Within r2SCAN+rVV10 shifted to the HSE06 gap, rhombohedral Li₂YInBr₆ (R3, rhombohedral) is found to have a threshold energy for direct absorption of 1 per micrometer of 4.02 eV, a calculated absorption onset relative to the band gap of 0.06 eV, a threshold energy for direct absorption of 10 per micrometer of 4.03 eV, a direct-transition absorption coefficient α(589 nm) of 0.00 per μm and a maximum theoretical PV efficiency for a 0.5-micrometer-thick absorber (direct absorption only) of 0.0 %.
Within r2SCAN, YAu2Al2 (I4/mmm) is found to have a V/N of 19.6 Å3/atom.
Within r2SCAN, hexagonal CaMgGa (P-62m, hexagonal) is found to have a hyperbolic bandwidth of 0.00 eV and a mean interband ε″ (800–2500 nm) of 25.
Within r2SCAN, tetragonal NiRh₁₄Al (P4/mmm, tetragonal) is found to have a maximum ρλ over the transport axes of 10.2 ×10⁻¹⁶ Ω m² and a current spin polarization of -16 %.
Sr5Ag2N (Fmmm) was studied in r2SCAN+rVV10, where its perceptual lightness L* equals 64, its CIELAB red-green coordinate a* equals 9, its color parameter b* equals -4 and its C*_ab equals 9.
tetragonal SrSnCl₄ (I-4m2, tetragonal) was studied in r2SCAN+rVV10, where its DOS effective mass m_d* of the conduction band equals 1.4 m₀, its N_c at 300 K equals 4.2e+19 per cm³, its energy separation to the next conduction band equals 0.00 eV, its hole eff. mass equals 0.33 m₀, its valence-band density-of-states effective mass equals 1.1 m₀ and its hole effective density of states (Nv) at 300 K equals 3.1e+19 per cm³.
Within r2SCAN, tetragonal Mn₆RuPt (P4/mmm, tetragonal) is found to have a N(E_F) with SOC of 0.41 per eV per atom and an E_coh (SOC) of 4.13 eV/atom.
Within r2SCAN, monoclinic LiCaPuO₅ (C2/c, monoclinic) is found to have a calculated band gap E_g of 1.70 eV.
Within r2SCAN, orthorhombic LiLa₂ScS₅ (Cmc2₁, orthorhombic) is found to have a V_zz at the Li nucleus of 0.195 ×10²¹ V/m², a η_Q(Li) of 0.10, a size of the Li NMR quadrupolar coupling C_Q of 0.189 MHz, a highest nuclear quadrupole resonance frequency of lithium of 0.094 MHz, a V_zz at the Sc nucleus of -3.15 ×10²¹ V/m² and a η_Q(Sc) of 0.44.
Within r2SCAN+rVV10, triclinic Ba₂LaGaS₅ (P-1, triclinic) is found to have a splitting of the top two valence bands of 0.03 eV.
monoclinic Na₂ScMoO₄ (P2/m, monoclinic) was studied in HSE06, where its magnitude of the largest Mo magnetic moment within atomic spheres equals 1.70 Bohr magnetons.
Within r2SCAN+rVV10, triclinic C₂₄H₃₈N₂O₄ (P-1, triclinic) is found to have an occupation n_2p per C atom of 2.9, a band center ε_2p − E_VBM of occupied C states of -4.69 eV, an occupation n_1s per H atom of 0.6, a band center ε_1s − E_VBM of occupied H states of -5.03 eV, an occupation n_2p per O atom of 4.7 and a band center ε_2p − E_VBM of occupied O states of -2.42 eV.
Within r2SCAN shifted to the HSE06 gap, rhombohedral Ag₃Bi₃GeS₈ (R-3m, rhombohedral) is found to have a n_∞ of 3.44, an electronic dielectric constant of 11.9, an index of refraction at 589 nm of 3.94, a long-wavelength birefringence of 0.355, a refractive-index anisotropy at 589 nm of 0.383 and a threshold energy for direct absorption of 1 per micrometer of 1.55 eV.
Within r2SCAN, monoclinic Ca₂Rh₂Zn (C2/c, monoclinic) is found to have an optical absorption per unit volume of a small spherical particle in water between 400 and 700 nm of 18 μm²/μm³ and an optical absorption per unit volume of a small spherical particle in water between 700 and 1350 nm of 6.6 μm²/μm³.
Within r2SCAN, monoclinic La₄Ni₂Ga₅ (P2/m, monoclinic) is found to have a maximum ρλ over the transport axes of 24.1 ×10⁻¹⁶ Ω m².
orthorhombic Y₂Ru₃Ge₅ (Ibam, orthorhombic) was studied in r2SCAN, where its mean atoms-in-molecules (AIM) basin volume for Y equals 15.1 Å³, its mean atoms-in-molecules (AIM) basin volume for Ru equals 19.3 Å³ and its mean atoms-in-molecules (AIM) basin volume for Ge equals 17.4 Å³.